With r2SCAN+U, we obtain for gallium vanadium fluoride (GaVF4) [C2/c] an effective density of states in the valence band at 300 K of 3.1e+20 per cm³, an energy offset ΔE to the next same-spin valence band of 0.00 eV and an energy distance to the opposite-spin VBM of 0.02 eV.

With r2SCAN+U, we obtain for strontium gallium molybdenum oxide (Sr2GaMoO6) [P2_1/c] an effective density of states in the valence band at 300 K of 1.8e+20 per cm³, an energy offset ΔE to the next same-spin valence band of 0.00 eV and an energy distance to the opposite-spin VBM of 1.58 eV.

With DFT (r2SCAN), we obtain for EuGaTeO6 [P312] an effective density of states in the valence band at 300 K of 2.2e+20 per cm³, an energy offset ΔE to the next same-spin valence band of 0.05 eV and an energy distance to the opposite-spin VBM of 0.33 eV.

Calculations on K3Gd(C2O4)3·3H2O [P-1] with r2SCAN+rVV10 yield an effective density of states in the valence band at 300 K of 8.3e+20 per cm³, an energy offset ΔE to the next same-spin valence band of 0.00 eV and an energy distance to the opposite-spin VBM of 0.00 eV.

Calculations on As1 C1 Mn1 Na2 O7 [P2_1/m] with r2SCAN+U yield an effective density of states in the valence band at 300 K of 4.6e+20 per cm³, an energy offset ΔE to the next same-spin valence band of 0.00 eV and an energy distance to the opposite-spin VBM of 0.95 eV.

Calculations on Ba4 Gd1 O8 Sb1 [Cmmm] with DFT (r2SCAN) yield an effective density of states in the valence band at 300 K of 1.6e+20 per cm³, an energy offset ΔE to the next same-spin valence band of 0.39 eV and an energy distance to the opposite-spin VBM of 0.30 eV.

With r2SCAN+U, we obtain for strontium holmium molybdenum oxide (Sr2HoMoO6) [P2_1/c] an effective density of states in the valence band at 300 K of 2.3e+20 per cm³, an energy offset ΔE to the next same-spin valence band of 0.00 eV and an energy distance to the opposite-spin VBM of 1.82 eV.

With r2SCAN+rVV10, we obtain for C5H5CuN3O5 [Pnma] an effective density of states in the valence band at 300 K of 1.5e+21 per cm³ and an energy offset ΔE to the next same-spin valence band of 0.00 eV.

Calculations on Mn1 O9 P3 [Cc] with r2SCAN+U yield an effective density of states in the valence band at 300 K of 3e+20 per cm³, an energy offset ΔE to the next same-spin valence band of 0.02 eV and an energy distance to the opposite-spin VBM of 0.88 eV.

With r2SCAN+U, we obtain for cesium lithium chromium oxide (Cs2LiCrO4) [Cc] an effective density of states in the valence band at 300 K of 9.3e+20 per cm³, an energy offset ΔE to the next same-spin valence band of 0.00 eV and an energy distance to the opposite-spin VBM of 2.39 eV.

With r2SCAN+rVV10, we obtain for thallium copper ruthenium chloride (TlCuRuCl6) [P2_1] an effective density of states in the valence band at 300 K of 2.7e+20 per cm³, an energy offset ΔE to the next same-spin valence band of 0.00 eV and an energy distance to the opposite-spin VBM of 0.35 eV.

With r2SCAN+rVV10, we obtain for cesium cadmium uranium sulfide (Cs2CdU3S8) [R3m] an effective density of states in the valence band at 300 K of 8.1e+20 per cm³, an energy offset ΔE to the next same-spin valence band of 0.00 eV and an energy distance to the opposite-spin VBM of 1.57 eV.